Computed values

1. WSTe (Pm), sheet, 1 layer: optB88-vdW ionisation energy 5.04 eV